Calculated properties

Q: What does HSE06 ΔSCF on r²SCAN geometries give for La on Zr's site next to a vacancy of O in HfZrO4 (Pc) (polar orthorhombic phase, Hf and Zr in alternate (001) planes, charge +1, on the O site with 2 Zr at 2.04 to 2.16 Å and 1 Hf at 2.13 Å, atom: Hf with 6 O at 2.02 to 2.15 Å, 2.4 Å from the defect) (remark: such values missed their lab check, which had only other elements; the frozen core may make Hf's shifts 10 to 20% too large)?
A: The Hf 4f binding energy shift with respect to the pristine bulk is 0.21 eV.

Task: estimate the PBEsol on r²SCAN+rVV10 geometries result for a tetragonal-phase (P4mm) BaTiO₃ (001) capacitor with a SrO-ended SrRuO₃(001) lower electrode and an Ag(001) upper electrode, shorted (17-cation-plane film with TiO₂ terminations, cubic-perovskite SrRuO₃ and fcc Ag matched to the film in-plane lattice, sharp interfaces, single domain, P pointing toward the bottom interface) (remark: the same calculation in HSE06 missed its lab check; sensitive to spin; carriers spilled into the film in r2SCAN+rVV10, so barriers and fields reflect a pinned band edge, not the interface).
Answer: φBn at the interface where P points from the electrode into the film -0.06 eV, electron SBH at the interface on the head side of the polarization vector 0.01 eV, hole Schottky barrier height with polarization pointing away from the interface 1.89 eV and hole injection barrier at the electrode to which the polarization points 1.82 eV

Task: estimate the r²SCAN+rVV10 result for a freestanding (001)-oriented antipolar Pbca HfO₂ thin film with a thickness of 6 cation layers ((hkl) on the 10.0 × 5.2 × 5.0 Å cell, no adsorbates, 1 Ti replacing Hf per 52 Å² in-plane cell, dopants in the first subsurface cation plane) (remark: not checked against measurements).
Answer: mean doping-induced bond-vector change in cation layer 1 from the dopant-side face 0.08 Å, mean doping-induced bond-vector change in cation layer 2 from the dopant-side face 0.10 Å, mean doping-induced bond-vector change in cation layer 3 from the dopant-side face 0.05 Å, mean doping-induced bond-vector change in cation layer 4 from the dopant-side face 0.02 Å, mean doping-induced bond-vector change in cation layer 5 from the dopant-side face 0.01 Å and mean doping-induced bond-vector change in cation layer 6 from the dopant-side face 0.01 Å

Task: estimate the HSE06 on r²SCAN+rVV10 geometries result for polar orthorhombic (Pca21) ZrO₂ with In on 6.25% of the cation sites and compensating vacancies on 1.56% of the O sites (biaxially strained (+2%) (111) film, single Zr₃₀In₂O₆₃ SQS, coherent polarization reversal, O-crossing path through Pbcm (cation planes traversed)) (remark: not checked against measurements).
Answer: polarization switching barrier 195.5 meV per formula unit

Task: estimate the r²SCAN+rVV10 result for P42/nmc tetragonal HfO₂, Ho on 12.5% of cation sites, compensating O vacancies on 3.12% of O sites (σ = 0, single SQS configuration, Hf₂₈Ho₄O₆₂) (remark: not checked against measurements; the tetragonal cell is distorted, and is tetragonal only on average; the cell is held, and may deform if free).
Answer: direction-averaged optical permittivity 4.65

Task: estimate the HISS result for the N_O defect in HfO₂ (No. 29) (on O bonded to 3 Hf at 2.10 Å on average, magnetization 1 μB per cell at charge +4 and 0 μB per cell at charge +3) (remark: it has rearranged away from the named sites; one charge is never the lowest (negative U); such values missed their lab check).
Answer: energy released on relaxing charge state +4 from the equilibrium geometry of charge state +3 to its own 1.49 eV, SHR in charge state +4, from the geometry of charge state +3 38, effective phonon energy ħΩ in charge state +4, along the +4/+3 configuration coordinate 35 meV, energy released on relaxing charge state +3 from the equilibrium geometry of charge state +4 to its own 1.53 eV, SHR in charge state +3, from the geometry of charge state +4 40 and effective phonon energy ħΩ in charge state +3, along the +4/+3 configuration coordinate 34 meV

Q: What does r2SCAN give for an O atom (bonded to 2 In and 1 Ga; 3.25 Å from the defect) at an O vacancy (charge 0; the missing O was bonded to 2 In and 2 Ga; nearest metals Ga at 1.6 Å, In at 2.0 Å, In at 2.2 Å, Ga at 2.2 Å and Zn at 3.5 Å) in amorphous In-Ga-Zn oxide (In:Ga:Zn = 2:3:1) (remark: not checked against measurements; a learned potential made the glass; with the core hole its sign may differ)?
A: The O 1s BE shift (initial state only) vs. mean O BE of the defect-free film is 0.36 eV and the initial-state O 1s core-level binding energy shift relative to the same atom in the defect-free structure is 0.06 eV.

Q: What does PBEsol on HSE06 geometries give for a pair made of Si-site vanadium and a Si-site vacancy in 4H-SiC (No. 186) (4H polytype, charge -2, spin 1/2, on the hexagonal site of Si and the quasi-cubic site of Si, about C1 symmetry, nucleus: V with 4 C at 1.77 to 2.08 Å, part of the defect, 4.38 Å from the atom with the most spin) (remark: the ground state is unsure)?
A: The local spin population from Voronoi analysis is -0.013 electrons.

Task: estimate the r2SCAN result for Si diffusion along the (11-22)[1-100] symmetric tilt grain boundary in hcp Ru (remark: this method missed its lab check).
Answer: Ea along [1-100], with any defect formation energy included 3.74 eV, Ea along [11-2-3], with any defect formation energy included 3.52 eV, activation energy in the easiest direction minus the bulk value -0.80 eV and Qgb,min − Q_bulk + E_seg -1.13 eV

Q: What does r²SCAN ΔSCF give for the (O_N + Y_Al) complex in wurtzite AlN (No. 186) (charge +1, atom: O with 3 Al at 1.89 to 1.92 Å and 1 Y at 2.19 Å, part of the defect) (remark: such values missed their lab check)?
A: The O 1s core-level shift with respect to O_N in the +1 charge state is -0.41 eV, the O 1s BE shift due to initial-state effects, relative to the O-on-N defect at q = +1 is -0.48 eV and the final-state component of the O 1s CLS (vs. O_N with q = +1) is 0.07 eV.

Task: estimate the DD-r²SCAN result for the (Y_Zr + Y_Zr) complex in monoclinic ZrO₂ (No. 14) (lowest-energy structure taken separately for each charge) (remark: the pair may not be bound; not checked against measurements).
Answer: min eig(Pij), elastic dipole tensor, q = -2, EF − E_VBM = 0 (positive for expansion) 12.7 eV, intermediate principal value of the elastic dipole tensor (positive = expansive) for charge state -2, Fermi level at the VBM 18.4 eV and maximum principal elastic dipole, charge -2, EF − E_VBM = 0 (positive for expansion) 24.4 eV

Q: What does r2SCAN give for a Zn atom (bonded to 4 O; 2.50 Å from the defect) at interstitial H (charge +1; as a hydroxyl; nearest metals Zn at 2.2 Å, In at 2.5 Å, Zn at 2.5 Å, In at 2.5 Å and In at 2.6 Å) in amorphous In-Ga-Zn oxide (In:Ga:Zn = 5:1:6) (remark: such values missed their lab check; a learned potential made the glass)?
A: The ⁶⁷Zn NMR quadrupolar coupling parameter C_Q is 18.1 MHz and the asymmetry ηQ of the quadrupole coupling tensor is 0.64.

Task: estimate the PBEsol on rescaled r²SCAN geometries result for a free-standing (10-10) slab, 1.2 nm thick, of NbSi₂ (No. 180) (17 atomic layers, symmetric Si termination, as-cut d12 = 0.66 Å to the subsurface Si layer) (remark: this method missed its lab check on elements' work functions).
Answer: work function Φ 4.42 eV

Q: What does r²SCAN on r²SCAN+rVV10 geometries give for a surface P atom (bonded to 3 In, and to O of the adsorbate; 0.1 Å below the adsorbate-free surface's top heavy atom) beside adsorbed atomic O on clean InP(110) (coverage = 0.68/nm2)?
A: The net Bader charge of the phosphorus atom in the ground state is 0.59 e and the Q_Bader of P (final state, incl. core-hole charge) is 0.36 e.

Q: What does r²SCAN-D4//ωB97X-D3(BJ) give for the vapor-phase exchange reaction of ReCl₅ with SiH₃N(CH₃)₂ yielding Re(N(CH₃)₂)Cl₄ and SiH₃Cl (remark: not checked against measurements; strong spin-orbit coupling is left out)?
A: The ΔH_rxn at 298 K is -99.6 kJ mol⁻¹.

Task: estimate the HSE06 result for an O vacancy with added N near the interface of amorphous Al2O3 on amorphous InGaZnO4 (0.4 Å into the amorphous Al2O3 from interface 2) (remark: one site in one model; includes a wider rearrangement of the stack; a lower state of another sort isn't counted; an unsure charge correction; a lower structure may be missing; not checked against measurements).
Answer: nitrogen binding energy (positive when bound, relative to the free atom) for EF at the top of the valence band of amorphous InGaZnO₄ 7.20 eV